{"formula": "H2S on clean Rh(111)", "case": "1.01 intact molecules per nm²", "xc": "r²SCAN+rVV10", "remark": "at best metastable, as a reacted form is lower in r2SCAN+rVV10", "q_ads (Bader, net) [e]": 0.08, "work function change upon adsorption [eV]": -0.79}
{"formula": "LiAg2Ge", "sg": "Fm-3m", "case": "structure optimized with r2SCAN", "xc": "HSE", "ρ₀λ figure of merit in the constant-mean-free-path approximation [×10⁻¹⁶ Ω m²]": 11.7}
{"formula": "gaseous GeH2(AsH3)⁺", "case": "doublet, cation of: (arsine)dihydridogermanium", "xc": "ωB97X-D3(BJ)", "distance from central Ge to ligand H [Å]": 1.529, "r(Ge-As) [Å]": 2.444, "As–Ge–H angle [°]": 103, "H–Ge–H angle [°]": 118}
{"formula": "adsorbed H atom on Si-terminated tetragonal MoSi2(112) in the presence of preadsorbed O (14.5 atoms nm⁻²)", "case": "1.24 nm² surface supercell", "xc": "RPBE//rev-vdW-DF2", "remark": "the same calculation in rev-vdW-DF2 missed its lab check on clean surfaces; the surface itself rearranges; the layer has a lower arrangement that the search missed; may include a further rebuilding of the surface", "reaction energy of formation from gaseous H2 [eV]": -0.46, "adsorption energy difference from the bare surface (positive if weaker) [eV]": 0.01}
{"formula": "InGaZnO4", "sg": "P2/m", "case": "Al_Ga–N_O pair, cation-ordered cell, minimum-energy defect configuration for every charge state", "xc": "HSE", "remark": "the supercell may bias an open shell's anisotropy; not checked against measurements", "change in defect formation energy at -1.5% volumetric strain under hydrostatic deformation, charge state +2, Fermi level at the VBM [meV]": 166, "change in defect formation energy at +1.5% volumetric strain under hydrostatic deformation, charge state +2, Fermi level at the VBM [meV]": -171, "ΔE_form (-2% biaxial strain, (001) plane, q = +2, EF at VBM) [meV]": -298, "ΔE_form (+2% biaxial strain, (001) plane, q = +2, EF at VBM) [meV]": 221, "ΔEf (q = +2, EF = E_VBM) at -1% strain under uniaxial stress along [100] [meV]": 19, "ΔEf (q = +2, EF = E_VBM) at +1% strain under uniaxial stress along [100] [meV]": -20}
{"formula": "CuAl2", "sg": "I4/mcm", "case": "bromine trapped by the aluminum vacancy, Br adjacent to 6 Al and 4 Cu", "xc": "r²SCAN", "remark": "rough, from a coarse k-mesh", "Ω_rel [Å3]": 18.0}
{"formula": "Pt3Ti", "sg": "Pm-3m", "case": "coherent twin boundary on (111)", "xc": "LDA on r²SCAN geometries", "remark": "not checked against measurements", "fault energy per unit area [mJ/m²]": -47.1}
{"formula": "4H-SiC", "case": "Cl_C–H_i pair, 4H polytype, charge -1, spin 1/2, on the hexagonal site of C, about C1 symmetry, nucleus: Si with 4 C at 1.89 to 1.91 Å and 1 Si at 2.64 Å, 2.64 Å from the atom with the most spin", "xc": "PBEsol on HSE06 geometries", "Voronoi atomic spin population ρ [electrons]": 0.052}